InYO2 [P63/mmc]
functional: DFT-HSE06
DOS near E_F (about ±0.2 eV): 0.125 states/eV per atom

Cu2Ni2PdSc [Imm2]
functional: r2SCAN+rVV10
E_form: -0.37 eV/atom

Pb7S3Se4 [R3m]
functional: PET-OMAD-S (machine-learned potential)
elastic stiffness c44: 43.56 GPa
polycrystalline Poisson's ratio ν (Hill average): 0.296
aggregate compressional wave velocity V_P: 3.169 km/s
v_t (polycrystal): 1.706 km/s
Debye temperature (elastic): 188.4 K

H2S3SeY2 [Pm]
functional: r2SCAN+D3(BJ)
E_form: -1.56 eV/atom

Ni2SbSn [P-6m2]
functional: LAK
volume per atom: 17.9 Å³/atom

PdPtScY [F-43m]
functional: MACE-MPA-0 (machine-learned potential)
lowest optical phonon frequency at Γ (imaginary shown as negative): 54.94 1/cm

Zr2In [P63/mmc]
functional: DFT-HSE06
DOS near E_F (about ±0.4 eV): 0.774 states/eV per atom
Voigt–Reuss–Hill shear modulus: 52.52 GPa
isotropic Young's modulus in the Voigt–Reuss–Hill (VRH) scheme: 135.2 GPa
elastic stiffness c11: 180.3 GPa
elastic stiffness c12: 100.1 GPa
elastic stiffness c13: 45.29 GPa

Ga5In3S3Se5 [P3m1], external pressure of 4 GPa
functional: r2SCAN+D3(BJ)
lowest optical phonon frequency at Γ (imaginary shown as negative): 20.33 1/cm

ordered SrTe0.25Se0.75 [R-3m]
functional: SevenNet-l3i5 (machine-learned potential)
Voigt–Reuss–Hill shear modulus: 18.93 GPa
isotropic Young's modulus in the Voigt–Reuss–Hill (VRH) scheme: 48.63 GPa
elastic stiffness c11: 60.82 GPa
elastic stiffness c12: 23.04 GPa
elastic stiffness c13: 28.43 GPa
elastic stiffness c33: 56.53 GPa

O6Pb3Sn [R-3], +2% strain along the [11-20] axis, no transverse cell relaxation
functional: DFT-r2SCAN
strain energy: 3.472 meV atom⁻¹
σ (uniaxial, tension positive): 3.783 GPa

Ta3Mn3Ir3Al2Tl [Imm2]
functional: rev-vdW-DF2
remark: doubtful: it includes the strain energy of another functional's geometry
E_form: -0.36 eV/atom

GaN2Y [P2/m]
functional: DFT-PBEsol
remark: without LO-TO splitting
highest phonon wavenumber at q = 0 (without LO–TO splitting): 704 1/cm

As4IrNiRu2Sr2 [C222]
functional: DFT-HSE06
remark: without LO-TO splitting
highest phonon wavenumber at q = 0 (without LO–TO splitting): 285 1/cm

Hf2MoNi [P4/mmm]
functional: SCAN
DOS near E_F (about ±0.2 eV): 0.802 states/eV per atom
average Fermi velocity: 3.747 10⁵ m/s

cubic MgO2, -3% biaxial strain in (001), no Poisson relaxation
functional: DFT-PBEsol
strain energy: 20.60 meV atom⁻¹
mean in-plane normal stress in the tension-positive convention: -11.89 GPa

Br2H5N [Imm2]
functional: r2SCAN+D3(BJ)
remark: doubtful
reciprocal of the direction-averaged inverse hole effective mass: 1.145 m_e

α-Ge3N4, -2.4% strain applied along the [11-20] axis
functional: DFT-PBEsol
remark: doubtful: two programs disagree under PBEsol
strain energy: 5.311 meV atom⁻¹

Y2AgAu3In2 [P-4m2]
functional: DFT-r2SCAN
E_form: -0.70 eV/atom

cooperite (PtS), -4.5% biaxial strain in (100), no Poisson relaxation
functional: DFT-r2SCAN
remark: without LO-TO splitting
highest phonon wavenumber at q = 0 (without LO–TO splitting): 555 1/cm

Cu2GeMnSe3Te [Cm]
functional: DFT-HSE06
volume per atom: 24.1 Å³/atom

AgAuNi2 [P2/m]
functional: DFT-PBEsol
volume per atom: 13.7 Å³/atom

As3HfY2 [P-3m1]
functional: BEEF-vdW
volume per atom: 22.9 Å³/atom

Br6Fr2InTl [Fm-3m]
functional: DFT-r2SCAN
static dielectric constant: 13.2

AlNb4 [I4/m], in the unit cell of AlW4
functional: DFT-PBEsol
remark: without LO-TO splitting
highest phonon wavenumber at q = 0 (without LO–TO splitting): 332 1/cm

CaHfF6 [Fm-3m]
functional: PBE0-1/3
theoretical bandgap: 11.25 eV

ordered Sn0.8Ge0.2Se [I4]
functional: DFT-PBEsol
unit-cell parameter a: 9.297 angstrom
c-axis lattice parameter: 5.916 angstrom
calculated density: 6.121 g cm⁻³
avg. NN distance r_NN: 2.821 angstrom

Ir2Si3 [P-3m1]
functional: DFT-PBEsol
intrinsic resistivity at 300 K: 19.1 uOhm cm

ordered InAs0.75Sb0.25 [R3m]
functional: PET-MAD-S 1.6 (machine-learned potential)
remark: without LO-TO splitting
highest phonon wavenumber at q = 0 (without LO–TO splitting): 220 1/cm

BaLaO6RuSr [R3]
functional: DFT-HSE06
remark: not the ground state
volume per atom: 15.1 Å³/atom

Na2YBiO4 [P2/m]
functional: DFT-r2SCAN
lowest optical phonon frequency at Γ (imaginary shown as negative): 35.44 1/cm
mean electronic dielectric constant ε_∞: 4.183
isotropically averaged refractive index n(λ → ∞): 2.045

CN3Zr4 [P2/m]
functional: DFT-r2SCAN
DOS near E_F (about ±0.2 eV): 0.279 states/eV per atom

AlNaO2 [I-42d]
functional: DFT-HSE06
theoretical bandgap: 5.84 eV